hydrogenated amorphous carbon (a-C:H, 36 at.% H, C$_{96}$H$_{54}$ cell), reaction C=C + HBr → C(Br)-CH of one molecule with one C=C bond, 1.32 Å C=C, a typical choice, attacked end bonded to 3 C, other end bonded to 3 C lying at 116° and 126° to the bond by rev-vdW-DF2 on r2SCAN+rVV10 geometries (remark: barely checked against measurements; the glass is a bond-switching model; probably about 0.2 eV too low, to judge by coupled cluster on molecules) => transition-state energy relative to the gas-phase molecule and pristine glass 1.86 eV